First-principles data

amorphous In-Ga-Zn oxide (In:Ga:Zn = 1:2:1), O atom (bonded to 1 Ga and 3 Zn at 1.92 to 2.05 Å), defect-free, quenched sample 1 by LAK on r2SCAN geometries (remark: such values missed their lab check; a learned potential made the glass) → NQCC C_Q for ¹⁷O 1.24 MHz
IrCl on Ir(111) with 7.8 preadsorbed CO per nm², 1.03 nm² surface supercell by optB88-vdW//rev-vdW-DF2 (remark: the same calculation in rev-vdW-DF2 missed its lab check on clean surfaces; the layer rearranges into a higher form than its reference, and a lower one may exist) → E_f [reference phases: Ir(s), HCl(g), H2(g)] 0.55 eV, change in E_ads with respect to the pristine surface (positive = less strongly bound) 0.65 eV
reaction AsCl2Br(g) + e⁻ → AsClBr⁺(g) + Cl(g) + 2e⁻ by PBE0-D3(BJ)//ωB97X-D3(BJ) (remark: not checked against measurements) → thermodynamic energy threshold E_thr at 0 K 11.66 eV
monoclinic HfO2 (space group P21/c), Mg on Hf's site, net spin 1 μB at charge +1 and 0 μB at charge 0 by hybrid DFT (HSE06) (remark: the same atoms are lower as another defect; from an extrapolated curve; such values missed their lab check) → lattice relaxation energy in charge state +1, starting from the relaxed structure of charge state 0 0.98 eV, S_HR in charge state +1, from the geometry of charge state 0 25
c-elemental silicon, defect pair of a nitrogen substitutional and a carbon substitutional, charge state -1, C_3v symmetry by RPBE at r2SCAN's lattice → mean C–Si distance over 3 neighbors of the defect C atom in a 64-site cell with one k-point 1.881 Å, mean N–Si distance over 3 neighbors of the defect N atom in a 64-site cell with one k-point 1.851 Å
Ta(CH3)3Cl2 adspecies on the Al termination of Al3Ta(110) by rev-vdW-DF2 (remark: this method missed its lab check on binding energies; an adsorbed state has a lower form, perhaps behind a barrier) → adsorption Gibbs free energy ΔG_ads(T, p) at T = 200 °C and p = 10 Pa, harmonic approximation 0.71 eV, adsorption Gibbs free energy ΔG_ads(T, p) at T = 300 °C and p = 10 Pa, harmonic approximation 0.96 eV, adsorption Gibbs free energy ΔG_ads(T, p) at T = 400 °C and p = 10 Pa, harmonic approximation 1.22 eV
cubic zinc monosulfide (space group F-43m, cubic), non-dissociated 60° dislocation, b = 1/2⟨110⟩, line direction ⟨110⟩, slip plane (111), lowest-energy core found, periodic dislocation dipole, core separation 18 Å by DFT (r2SCAN) (remark: not checked against measurements) → smallest bond angle in the zinc-core dislocation structure 58 degrees, θ_max at the Zn core 149 degrees, (ΔV/V_bulk)_min of the atomic Voronoi cells at the Zn core -6.3 %, upper limit of the per-atom Voronoi volume change with respect to the perfect crystal, Zn core 17.4 %
NO adspecies on the Al termination of Al3Ti(110) by rev-vdW-DF2 → minimum adsorbate–surface N–Al distance 1.90 Å, minimum adsorbate–surface N–Ti distance 2.06 Å, minimum adsorbate–surface O–Al distance 1.88 Å, minimum adsorbate–surface O–Ti distance 2.09 Å, adsorbate N–O bond length 1.47 Å
dissociative electron attachment to gas-phase AsH2I yielding H⁻ and AsHI by r2SCAN-D4//ωB97X-D3(BJ) (remark: not checked against measurements) → thermodynamic energy threshold E_thr at 0 K 2.15 eV
Cl replacing one Si atom at a depth of 3.1 Å in Ni-terminated δ-Ni2Si(100), b < a < c setting by r2SCAN+rVV10 on rescaled rev-vdW-DF2 geometries (remark: the same calculation in rev-vdW-DF2 missed its lab check on pure metals; the clean slab may be magnetic) → substitutional formation energy E_f (μ_Cl from gaseous HCl minus 1/2 H2, μ_Si from bulk solid Si) 4.52 eV
XeF2 adsorbed on a free monolayer of MoS2, with one top S in 16 missing, coverage 0.72 per nm², intact by r2SCAN+rVV10 (remark: at best metastable, as a reacted form is lower in r2SCAN+rVV10) → closest-contact distance between adsorbate Xe and surface S atoms not bonded to each other 3.76 Å, largest adsorption-induced change in Xe-F bond length 0.006 Å
amorphous-phase InGaZnO4, O atom (bonded to 1 In, 1 Ga and 1 Zn at 1.80 to 2.10 Å), quenched sample no. 3, free of defects by r2SCAN with semicore states (remark: such values missed their lab check; a learned potential made the glass) → NQCC C_Q for ¹⁷O 5.50 MHz
AlN(10-10) surface with one OH on every surface Al atom and one H on every surface N atom, etch step *Al + *OH + HBr(g) → *Al-Br + H2O(g) (HBr turning OH into H2O), 0.93 nm² supercell by HSE06-D3(BJ)//r2SCAN+rVV10 (remark: not checked against measurements; the surface is metastable, as it has a lower form) → ΔE_rxn with reactants and products at infinite separation -0.36 eV, energy of the adsorbed products relative to the separated reactants -0.86 eV, energy required to desorb the volatile reaction product 0.50 eV
Li_i (intralayer) in free-standing monolayer 2H-MoTe2 by r2SCAN+rVV10 (remark: the same atoms are lower as another defect; not checked against measurements) → binding energy of the free neutral atom to the sheet (positive if bound) 0.48 eV
I-adsorbed Pt(111) (θ = 1.2 I/nm², initially adsorbate-free surface), reaction 1/2 I2(g) → I(surface), surface unit cell of 0.80 nm² by r2SCAN+rVV10 (remark: this method missed its lab check; r2SCAN+rVV10's magnetism here may be an artefact) → cumulative average reaction energy up to this coverage, starting from zero -2.07 eV
the reaction NH3* → NH2* + H* on Mo(110) precovered with 8.9 Cl per nm², 1.12 nm² cell by harmonic transition-state theory on RPBE//rev-vdW-DF2 (remark: the barrier may be too high, as the path starts above the reactants' lowest state) → log10 of the reactive sticking coefficient at 300 °C, neglecting site blocking by the layer -19.0
amorphous SiO2 with 4.1 OH per nm², reaction Ru(PhEt)(Et-chd) → Ru(PhEt)* + Et-chd (Ru(PhEt)(Et-chd) = (1-ethyl-1,4-cyclohexadiene)(ethylbenzene)ruthenium) at a full inhibitor layer of (dimethylamino)trimethylsilane (bound by SiMe3(NMe2) + H* → SiC3H9* + C2H7N; 2.8 per nm²), 1.45 nm² cell by r2SCAN+rVV10 (remark: not checked against measurements; one patch of a glass that a learned potential made; other bonds change too; the slab has a lower form) → reaction energy between isolated reactants and isolated products 1.66 eV
(0001)-oriented wurtzite-type Al0.75Sc0.25N between Co(0001) electrodes at zero bias, 8 cation layers thick, ordered alloy with zigzag minority-cation chains, hcp Co strained to match the film, single domain, abrupt interfaces by r2SCAN+rVV10 (remark: not checked against measurements; an electrode reconstructed) → out-of-plane electric field in the film (negative when opposite to the polarization) 2.0 MV/cm
gas-phase CO⁺ formation via e⁻ + BBr3(CO) → BBr3 + CO⁺ + 2e⁻ by PBE0-D3(BJ)//ωB97X-D3(BJ) (remark: not checked against measurements) → thermodynamic energy threshold E_thr at 0 K 14.24 eV
gas-phase ion-pair formation e⁻ + Al(hfac) → Al⁺ + hfac⁻ + e⁻, hfac: hexafluoroacetylacetonato by PBE0-D3(BJ)//ωB97X-D3(BJ) (remark: not checked against measurements) → thermodynamic energy threshold E_thr at 0 K 7.27 eV
gas-phase reaction CH3C(CH3)C(CH3)CH3 → CH3C(CH3)CCH3 + CH3 by optB88-vdW//PBE0-D3(BJ) (remark: not checked against measurements) → molar enthalpy of reaction at 298 K 384.3 kJ/mol
the gas-phase reaction SiMe2(NMe2)2 + HF → SiMeF(NMe2)2 + CH4 by ωB97M-V//PBE0-D3(BJ) (remark: not checked against measurements; the barrier from the reactants' complex may be much higher) → enthalpy of activation, ΔH‡, at T = 298 K for a single step, with separated reactants as the zero of enthalpy 130.6 kJ/mol, one-step free-energy barrier at T = 298 K and p = 1 bar, measured from the isolated reactants 177 kJ/mol, one-step free-energy barrier at T = 500 K and p = 1 bar, measured from the isolated reactants 209 kJ/mol, one-step free-energy barrier at T = 700 K and p = 1 bar, measured from the isolated reactants 240 kJ/mol
gas-phase dissociative attachment (e + RhCl(CO)3 → CO + RhCl(CO)2⁻) by ωB97M-V//ωB97X-D3(BJ) (remark: not checked against measurements) → thermodynamic energy threshold E_thr at 0 K -0.89 eV
monoclinic hafnium zirconate (space group Pc, monoclinic), substitutional copper on the hafnium site, total magnetic moment 3 μB for q = 0 and 2 μB for q = -1 by HISS (remark: the same atoms are lower as another defect; the spin is unsure; a lower electronic state was found; such values missed their lab check) → E_em^vert (e⁻ capture, initial q = 0) 3.65 eV, vertical defect-to-conduction-band transition energy, initial charge -1 6.23 eV